DFT results

At the revPBE level, cubic perovskite barium stannate shows an incompressibility of 116 GPa. In the lab, it shows a bulk modulus of 145.87 GPa (cubic, ceramic, 298 K, about 95% dense, derived from measured E and G). According to DFT-PBE, HfZrC2 (R-3m) (+1% biaxial strain in the (0001) plane) has a cell volume per atom of 13.0 Å3/atom. At the DFT-PBEsol level, 1T-platinum ditelluride ((101̄0)-plane biaxial strain: -0.5%) (remark: without LO-TO splitting) shows a top zone-centre optical mode of 176 cm⁻¹. At the CHGNet 0.3.0 (machine-learned potential) level, PdNi3Ge2Si2 (Pm) shows a cell volume per atom of 13.7 Å3/atom.